Calculated properties

Within r²SCAN+rVV10, a surface Ti atom (bonded to 2 H and 9 Ti, and to 2 C and Si of the adsorbate; 0.5 Å above the adsorbate-free surface's top heavy atom) beside reacted SiMe3Cl (split into C3H7Si (on Ti), 2 × H (on Ti) and Cl (on Ti)) on bare Ti(0001) slab (coverage 0.84 per nm²) (remark: other products may be lower) is found to have a Ti–Si bond length to the adsorbate of 2.76 Å.